DFT results

r2SCAN run on 4H-SiC [P63mc], Sn migration by the interstitial mechanism, path: the lowest for long-range travel within one plane, charge +2 (remark: a rival form or path lies close; not checked against measurements) finished: lowest principal value of the migration dipole tensor, P_saddle − ⟨P_ground⟩ with the ground state averaged over its orientations (positive when it dilates the lattice) = -8.1 eV, second-largest eigenvalue of the migration dipole tensor P_sad − ⟨Pgs⟩, ground state averaged over its orientations, positive sign for dilation = -2.4 eV, maximum eigenvalue of the elastic dipole difference P_saddle − ⟨Pgs⟩, with ⟨ ⟩ the average over orientations (positive = expansive) = 20.5 eV
r2SCAN run on Ge, sodium interstitial migration, path: the lowest for long-range travel, charge +1 (remark: this method missed its lab check) finished: lowest principal value of the migration dipole tensor, P_saddle − ⟨P_ground⟩ with the ground state averaged over its orientations (positive when it dilates the lattice) = -3.7 eV, second-largest eigenvalue of the migration dipole tensor P_sad − ⟨Pgs⟩, ground state averaged over its orientations, positive sign for dilation = 5.0 eV, maximum eigenvalue of the elastic dipole difference P_saddle − ⟨Pgs⟩, with ⟨ ⟩ the average over orientations (positive = expansive) = 5.0 eV
PBEsol run on monoclinic HfO2 [#14], titanium interstitial migration, path: the lowest for long-range travel along one line, charge +4 (remark: a rival form or path lies close; not checked against measurements) finished: lowest principal value of the migration dipole tensor, P_saddle − ⟨P_ground⟩ with the ground state averaged over its orientations (positive when it dilates the lattice) = 1.6 eV, second-largest eigenvalue of the migration dipole tensor P_sad − ⟨Pgs⟩, ground state averaged over its orientations, positive sign for dilation = 6.8 eV, maximum eigenvalue of the elastic dipole difference P_saddle − ⟨Pgs⟩, with ⟨ ⟩ the average over orientations (positive = expansive) = 19.3 eV
PBEsol run on Si, titanium interstitial migration, path: the lowest for long-range travel, charge +1 (remark: the same calculation in r2SCAN missed its lab check) finished: lowest principal value of the migration dipole tensor, P_saddle − ⟨P_ground⟩ with the ground state averaged over its orientations (positive when it dilates the lattice) = 1.0 eV, second-largest eigenvalue of the migration dipole tensor P_sad − ⟨Pgs⟩, ground state averaged over its orientations, positive sign for dilation = 6.0 eV, maximum eigenvalue of the elastic dipole difference P_saddle − ⟨Pgs⟩, with ⟨ ⟩ the average over orientations (positive = expansive) = 8.9 eV
r2SCAN run on C [#227], aluminum interstitial migration, path: the lowest for long-range travel, charge +1 (remark: this method missed its lab check) finished: lowest principal value of the migration dipole tensor, P_saddle − ⟨P_ground⟩ with the ground state averaged over its orientations (positive when it dilates the lattice) = -29.2 eV, second-largest eigenvalue of the migration dipole tensor P_sad − ⟨Pgs⟩, ground state averaged over its orientations, positive sign for dilation = 3.1 eV, maximum eigenvalue of the elastic dipole difference P_saddle − ⟨Pgs⟩, with ⟨ ⟩ the average over orientations (positive = expansive) = 35.9 eV
r2SCAN run on sinoite (Si2N2O), tin interstitial migration, path: the lowest for long-range travel along one line, charge +2 (remark: not checked against measurements) finished: lowest principal value of the migration dipole tensor, P_saddle − ⟨P_ground⟩ with the ground state averaged over its orientations (positive when it dilates the lattice) = -5.0 eV, second-largest eigenvalue of the migration dipole tensor P_sad − ⟨Pgs⟩, ground state averaged over its orientations, positive sign for dilation = -0.8 eV, maximum eigenvalue of the elastic dipole difference P_saddle − ⟨Pgs⟩, with ⟨ ⟩ the average over orientations (positive = expansive) = 10.1 eV
HSE06 run on wurtzite GaN [P63mc], Ti migration by the interstitial mechanism, path: the lowest for long-range travel within one plane, charge +3 (remark: the supercell may bias an open shell's anisotropy; not checked against measurements) finished: lowest principal value of the migration dipole tensor, P_saddle − ⟨P_ground⟩ with the ground state averaged over its orientations (positive when it dilates the lattice) = -4.7 eV, second-largest eigenvalue of the migration dipole tensor P_sad − ⟨Pgs⟩, ground state averaged over its orientations, positive sign for dilation = 6.4 eV, maximum eigenvalue of the elastic dipole difference P_saddle − ⟨Pgs⟩, with ⟨ ⟩ the average over orientations (positive = expansive) = 12.7 eV
PBEsol run on GaP, hydrogen interstitial migration, path: the lowest for long-range travel, charge +1 (remark: not checked against measurements) finished: lowest principal value of the migration dipole tensor, P_saddle − ⟨P_ground⟩ with the ground state averaged over its orientations (positive when it dilates the lattice) = -6.8 eV, second-largest eigenvalue of the migration dipole tensor P_sad − ⟨Pgs⟩, ground state averaged over its orientations, positive sign for dilation = -1.9 eV, maximum eigenvalue of the elastic dipole difference P_saddle − ⟨Pgs⟩, with ⟨ ⟩ the average over orientations (positive = expansive) = -1.6 eV
HSE06 run on ordered Hf0.5Zr0.5O2 [#7], tungsten interstitial migration, an ordered alloy, path: the lowest for long-range travel along one line, charge +2 (remark: a rival form or path lies close; not checked against measurements) finished: lowest principal value of the migration dipole tensor, P_saddle − ⟨P_ground⟩ with the ground state averaged over its orientations (positive when it dilates the lattice) = -26.2 eV, second-largest eigenvalue of the migration dipole tensor P_sad − ⟨Pgs⟩, ground state averaged over its orientations, positive sign for dilation = 0.9 eV, maximum eigenvalue of the elastic dipole difference P_saddle − ⟨Pgs⟩, with ⟨ ⟩ the average over orientations (positive = expansive) = 10.9 eV
PBEsol run on C54 TiSi2, boron interstitial migration, path: the lowest for long-range travel along one line (remark: not checked against measurements) finished: lowest principal value of the migration dipole tensor, P_saddle − ⟨P_ground⟩ with the ground state averaged over its orientations (positive when it dilates the lattice) = -0.6 eV, second-largest eigenvalue of the migration dipole tensor P_sad − ⟨Pgs⟩, ground state averaged over its orientations, positive sign for dilation = 4.1 eV, maximum eigenvalue of the elastic dipole difference P_saddle − ⟨Pgs⟩, with ⟨ ⟩ the average over orientations (positive = expansive) = 8.5 eV
PBEsol run on monoclinic ZrO2 [P21/c], Hf migration by the interstitial mechanism, path: the lowest for long-range travel along one line, charge +4 (remark: a rival form or path lies close; not checked against measurements) finished: lowest principal value of the migration dipole tensor, P_saddle − ⟨P_ground⟩ with the ground state averaged over its orientations (positive when it dilates the lattice) = -4.8 eV, second-largest eigenvalue of the migration dipole tensor P_sad − ⟨Pgs⟩, ground state averaged over its orientations, positive sign for dilation = 10.1 eV, maximum eigenvalue of the elastic dipole difference P_saddle − ⟨Pgs⟩, with ⟨ ⟩ the average over orientations (positive = expansive) = 18.3 eV
RPBE run on alpha-Ti [#194], vacancy-assisted diffusion of substitutional rhenium on titanium sites, path: the lowest for long-range travel within one plane (remark: a rival form or path lies close; the same calculation in PBEsol missed its lab check) finished: lowest principal value of the migration dipole tensor, P_saddle − ⟨P_ground⟩ with the ground state averaged over its orientations (positive when it dilates the lattice) = -4.3 eV, second-largest eigenvalue of the migration dipole tensor P_sad − ⟨Pgs⟩, ground state averaged over its orientations, positive sign for dilation = -0.9 eV, maximum eigenvalue of the elastic dipole difference P_saddle − ⟨Pgs⟩, with ⟨ ⟩ the average over orientations (positive = expansive) = 3.9 eV
RPBE run on θ-TaN [#187], vacancy-assisted diffusion of substitutional indium on tantalum sites, path: the lowest for long-range travel within one plane (remark: a rival form or path lies close; not checked against measurements) finished: lowest principal value of the migration dipole tensor, P_saddle − ⟨P_ground⟩ with the ground state averaged over its orientations (positive when it dilates the lattice) = -3.2 eV, second-largest eigenvalue of the migration dipole tensor P_sad − ⟨Pgs⟩, ground state averaged over its orientations, positive sign for dilation = 2.5 eV, maximum eigenvalue of the elastic dipole difference P_saddle − ⟨Pgs⟩, with ⟨ ⟩ the average over orientations (positive = expansive) = 12.5 eV
HSE06 run on ZnGaInO4 [#10], cobalt interstitial migration, with its cations ordered, path: the lowest for long-range travel along one line, charge +2 (remark: a rival form or path lies close; the supercell may bias an open shell's anisotropy; not checked against measurements) finished: lowest principal value of the migration dipole tensor, P_saddle − ⟨P_ground⟩ with the ground state averaged over its orientations (positive when it dilates the lattice) = -5.4 eV, second-largest eigenvalue of the migration dipole tensor P_sad − ⟨Pgs⟩, ground state averaged over its orientations, positive sign for dilation = -0.7 eV, maximum eigenvalue of the elastic dipole difference P_saddle − ⟨Pgs⟩, with ⟨ ⟩ the average over orientations (positive = expansive) = 5.0 eV
HSE06 run on zinc-blende Si0.5Ge0.5, phosphorus interstitial migration, an ordered alloy, path: the lowest for long-range travel, charge +1 (remark: a rival form or path lies close; not checked against measurements) finished: lowest principal value of the migration dipole tensor, P_saddle − ⟨P_ground⟩ with the ground state averaged over its orientations (positive when it dilates the lattice) = -12.4 eV, second-largest eigenvalue of the migration dipole tensor P_sad − ⟨Pgs⟩, ground state averaged over its orientations, positive sign for dilation = 0.5 eV, maximum eigenvalue of the elastic dipole difference P_saddle − ⟨Pgs⟩, with ⟨ ⟩ the average over orientations (positive = expansive) = 6.6 eV
PBEsol run on monoclinic Ga2O3, vacancy-assisted diffusion of substitutional scandium on gallium sites, path: the lowest for long-range travel along one line, charge -3 (remark: depends on the cell's size; a rival form or path lies close; not checked against measurements) finished: lowest principal value of the migration dipole tensor, P_saddle − ⟨P_ground⟩ with the ground state averaged over its orientations (positive when it dilates the lattice) = -3.5 eV, second-largest eigenvalue of the migration dipole tensor P_sad − ⟨Pgs⟩, ground state averaged over its orientations, positive sign for dilation = 3.2 eV, maximum eigenvalue of the elastic dipole difference P_saddle − ⟨Pgs⟩, with ⟨ ⟩ the average over orientations (positive = expansive) = 16.6 eV
HSE06 run on bixbyite In2O3 [#206], iron interstitial migration, path: the lowest for long-range travel, charge +3 (remark: the supercell may bias an open shell's anisotropy; not checked against measurements) finished: lowest principal value of the migration dipole tensor, P_saddle − ⟨P_ground⟩ with the ground state averaged over its orientations (positive when it dilates the lattice) = -3.3 eV, second-largest eigenvalue of the migration dipole tensor P_sad − ⟨Pgs⟩, ground state averaged over its orientations, positive sign for dilation = 9.2 eV, maximum eigenvalue of the elastic dipole difference P_saddle − ⟨Pgs⟩, with ⟨ ⟩ the average over orientations (positive = expansive) = 12.9 eV
PBEsol run on zircon (ZrSiO4), hydrogen interstitial migration, path: the lowest for long-range travel along one line, charge +1 (remark: not checked against measurements) finished: lowest principal value of the migration dipole tensor, P_saddle − ⟨P_ground⟩ with the ground state averaged over its orientations (positive when it dilates the lattice) = -1.0 eV, second-largest eigenvalue of the migration dipole tensor P_sad − ⟨Pgs⟩, ground state averaged over its orientations, positive sign for dilation = -0.2 eV, maximum eigenvalue of the elastic dipole difference P_saddle − ⟨Pgs⟩, with ⟨ ⟩ the average over orientations (positive = expansive) = 2.3 eV
PBEsol run on Rh [Fm-3m], Ag migration by the vacancy mechanism, path: the lowest for long-range travel, on Rh's site, paired with a vacancy of Rh (remark: this method missed its lab check) finished: lowest principal value of the migration dipole tensor, P_saddle − ⟨P_ground⟩ with the ground state averaged over its orientations (positive when it dilates the lattice) = -1.4 eV, second-largest eigenvalue of the migration dipole tensor P_sad − ⟨Pgs⟩, ground state averaged over its orientations, positive sign for dilation = 2.4 eV, maximum eigenvalue of the elastic dipole difference P_saddle − ⟨Pgs⟩, with ⟨ ⟩ the average over orientations (positive = expansive) = 14.2 eV
HSE06 run on low quartz (SiO2), platinum interstitial migration, path: the lowest for long-range travel along one line, charge 0 (remark: a rival form or path lies close; not checked against measurements) finished: lowest principal value of the migration dipole tensor, P_saddle − ⟨P_ground⟩ with the ground state averaged over its orientations (positive when it dilates the lattice) = -3.1 eV, second-largest eigenvalue of the migration dipole tensor P_sad − ⟨Pgs⟩, ground state averaged over its orientations, positive sign for dilation = -0.2 eV, maximum eigenvalue of the elastic dipole difference P_saddle − ⟨Pgs⟩, with ⟨ ⟩ the average over orientations (positive = expansive) = 2.1 eV
PBEsol run on cubic BN, hydrogen interstitial migration, path: the lowest for long-range travel, charge -1 (remark: not checked against measurements) finished: lowest principal value of the migration dipole tensor, P_saddle − ⟨P_ground⟩ with the ground state averaged over its orientations (positive when it dilates the lattice) = -11.7 eV, second-largest eigenvalue of the migration dipole tensor P_sad − ⟨Pgs⟩, ground state averaged over its orientations, positive sign for dilation = -1.8 eV, maximum eigenvalue of the elastic dipole difference P_saddle − ⟨Pgs⟩, with ⟨ ⟩ the average over orientations (positive = expansive) = 28.4 eV
PBEsol run on cubic Sc2O3, vacancy-assisted diffusion of substitutional nitrogen on oxygen sites, path: the lowest for long-range travel, charge +1 (remark: a rival form or path lies close; not checked against measurements) finished: lowest principal value of the migration dipole tensor, P_saddle − ⟨P_ground⟩ with the ground state averaged over its orientations (positive when it dilates the lattice) = -0.6 eV, second-largest eigenvalue of the migration dipole tensor P_sad − ⟨Pgs⟩, ground state averaged over its orientations, positive sign for dilation = 3.4 eV, maximum eigenvalue of the elastic dipole difference P_saddle − ⟨Pgs⟩, with ⟨ ⟩ the average over orientations (positive = expansive) = 10.2 eV
PBEsol run on β-Si3N4 [P63/m], Sn migration by the interstitial mechanism, path: the lowest for long-range travel along one line, charge +2 (remark: not checked against measurements) finished: lowest principal value of the migration dipole tensor, P_saddle − ⟨P_ground⟩ with the ground state averaged over its orientations (positive when it dilates the lattice) = -0.2 eV, second-largest eigenvalue of the migration dipole tensor P_sad − ⟨Pgs⟩, ground state averaged over its orientations, positive sign for dilation = 0.5 eV, maximum eigenvalue of the elastic dipole difference P_saddle − ⟨Pgs⟩, with ⟨ ⟩ the average over orientations (positive = expansive) = 0.5 eV
r2SCAN run on CuAu-type In0.5Ga0.5As, zinc interstitial migration, an ordered alloy, path: the lowest for long-range travel within one plane, charge +2 (remark: a rival form or path lies close; not checked against measurements) finished: lowest principal value of the migration dipole tensor, P_saddle − ⟨P_ground⟩ with the ground state averaged over its orientations (positive when it dilates the lattice) = -2.0 eV, second-largest eigenvalue of the migration dipole tensor P_sad − ⟨Pgs⟩, ground state averaged over its orientations, positive sign for dilation = -1.5 eV, maximum eigenvalue of the elastic dipole difference P_saddle − ⟨Pgs⟩, with ⟨ ⟩ the average over orientations (positive = expansive) = -1.3 eV